La$_8$BiS$_7$ (Fm$\bar{3}$m) | DFT (r2SCAN) | volume: 27 Å³ per atom
rutile vanadium dioxide (P4$_2$/mnm) | DFT (r2SCAN) | formation energy: -2.6 eV per atom; vs measured: formation enthalpy = -713 kJ/mol (tetragonal)
CuSiBO4 (I-4) | r2SCAN+U | magnetic moment: 0.0 μB per atom
Li3Y3W2O12 (Ia-3d) | hybrid DFT (HSE06) | calculated least direct gap: 4.98 eV | calculated band gap with spin-orbit coupling: 4.91 eV | density: 6.23 g/cm³ | energy above competing phases: 13 meV/atom
PaMn$_2$ (P6$_3$/mmc) | DFT (r2SCAN) | width of the hyperbolic range of photon energy: 0.00 eV | chroma C*: 5 | lightness L*: 83 | redness a*: 1 | yellowness b*: 4 | least plasma energy over polarisations: 2.29 eV
Sm$_2$IrO$_6$ (I4$_1$/a) | DFT (r2SCAN) | bulk modulus: 128 GPa
TiSi15C16 (P3m1), (10-11) surface | DFT (r2SCAN) (remark: may be polar) | surface energy: 3.4 J/m²
Rb3LiBr4 (C2/m) | r2SCAN+rVV10 | shear modulus: 7 GPa | Young's modulus: 18 GPa
ordered Rb$_{1.5}$K$_{0.5}$BaCu (P$\bar{3}$m1) | DFT (r2SCAN) | formation energy: 0.0 eV per atom
ordered Mg$_{0.5}$Hg$_{0.25}$Zn$_{0.25}$Sb (Pc), temperature: 600, bands: hse06, carriers: electrons, doping: 19 | phonons at Γ and the response to a field (r2SCAN) | static permittivity, as AMSET was given it: 26.8 | polar phonon's effective energy: 13 meV
ordered Mg$_{0.5}$Zn$_{0.5}$S (P$\bar{4}$m2) | r2SCAN, harmonic | lowest optical phonon at Γ (negative if imaginary) by r2SCAN: 109 cm⁻¹ | highest phonon at Γ without the LO shift by r2SCAN: 351 cm⁻¹ | lowest phonon among the waves that double the cell (negative if imaginary) by r2SCAN: 67 cm⁻¹ | most imaginary phonon (negative, or 0 if there is none) by r2SCAN: 0 cm⁻¹ | top of the phonon spectrum by r2SCAN: 424 cm⁻¹ | mean phonon frequency by r2SCAN: 231 cm⁻¹
HgO (P3221) | r2SCAN+D4 | bulk modulus: 40 GPa; vs measured: HgO (Pnma): bulk modulus = 44 GPa